Simulation summary

Task: estimate the PBE result for a freestanding sheet of CdZnCl$_4$.
Answer: unit-cell parameter a 3.746 Å, b lattice parameter 6.526 Å, average nearest-neighbour interatomic distance 2.528 Å, geometric thickness (center to center of the outermost atoms) 2.842 Å and mean nearest-neighbour (NN) distance of cadmium for a coordination number of 6 2.652 Å

Q: What does r²SCAN give for a neutral Cu vacancy in BiCuSeO (space group P4/nmm) (32-atom cell, from the pure elements)?
A: The E$_{form}$ is 0.18 eV.

Q: What does r2SCAN+rVV10 give for a freestanding sheet of SnPb$_3$O$_4$ (space group I4mm) (1 layer) (remark: doubtful)?
A: The EA is 2.45 eV.

Q: What does HSE06@PBE give for the GeSi$_2$N$_4$(010) surface (space group P2$_1$/m) (7.4 Å film)?
A: The ionization energy is 6.71 eV.

Q: What does PBE give for LiScTe$_2$ (space group R3m) (remark: doubtful: it includes the strain energy of another functional's geometry)?
A: The formation energy per atom is -0.95 eV atom⁻¹.

Task: estimate the PBE result for the MnCo$_3$(110) surface (space group Pmmm) (4.0 Å film) (remark: doubtful: the cells may differ in a second way, such as a distortion that only some of them made, so their differences needn't come from the stated change).
Answer: net magnetic moment μ 2.25 μB/atom

Q: What does HSE06@PBE give for the scheelite CaWO$_4$(001) surface (8.6 Å film)?
A: The ionization energy is 8.84 eV.

Q: What does HSE06@PBE give for the (001) surface of YNbO4 (space group P2/c) (7.9 Å film)?
A: The ionization energy is 8.39 eV.